First-principles data

At the r²SCAN level, BaPbHfZrO6 (space group Cm, No. 8) shows a volume of 14.6 Å³/atom.